Compound  Space group  Method  net spin moment [Bohr magnetons per atom]
Ba8Co6Nb2O23  P1  r²SCAN+U  0.26
CsRhO2  P63/mmc  r²SCAN+rVV10  0.00